Calculated properties

At the r2SCAN on HSE06 geometries level, a substitutional scandium impurity at the zirconium site in monoclinic zirconia (charge +1, spin 1, about C1 symmetry, nucleus: O with 2 Zr at 2.04 to 2.08 Å and 1 Sc at 2.17 Å, 2.57 Å from the atom with the most spin) (remark: a lower, rearranged state exists) shows a quadrupole coupling eQVzz/h of ¹⁷O of -2.20 MHz and a net spin on the atom (in its Voronoi cell) of 0.119 electrons.
According to r2SCAN on HSE06 geometries, a complex of a substitutional zirconium impurity at the hafnium site and a substitutional carbon impurity at the oxygen site in o-hafnium oxide in Pca2₁ (charge -1, spin 1/2, on the O site with 4 Hf at a mean 2.18 Å, about C1 symmetry, nucleus: O with 3 Hf at 2.08 to 2.12 Å, 4.26 Å from the atom with the most spin) (remark: this charge is never the stable one; the electron may be partly the host's own) has a quadrupole coupling eQVzz/h of ¹⁷O of 1.73 MHz and a net spin on the atom (in its Voronoi cell) of 0.018 electrons.
At the PBEsol on HSE06 geometries level, a complex of a copper interstitial defect and a substitutional gallium impurity at the aluminum site in alpha-alumina (charge 0, spin 1/2, about C3 symmetry, nucleus: O with 4 Al at 1.81 to 1.99 Å, 4.33 Å from the atom with the most spin, mean of 3 alike) (remark: this charge is never the stable one; the sign means little, as η is near 1) shows a quadrupole coupling eQVzz/h of ¹⁷O of -2.10 MHz.